We ran HSE06 on Mg on Al's site next to Mg on Al's site in wurtzite AlN [P63mc] (charge -1, spin 1/2, about Cs symmetry, nucleus: Al with 4 N at 1.86 to 1.89 Å, 1.86 Å from the atom with the most spin, mean of 2 alike) and found that its aluminum-27 nuclear quadrupole coupling eQV_zz/h is 3.07 MHz, its asymmetry parameter η is 0.59, its spin-up minus spin-down electron count in the atom's Voronoi cell is -0.003 electrons, its l = 0 projected spin population in the atom's PAW sphere is -0.003 electrons, its N_p↑ − N_p↓ in the atom's PAW sphere is -0.006 electrons and its N_d↑ − N_d↓ in the atom's PAW sphere is 0.004 electrons.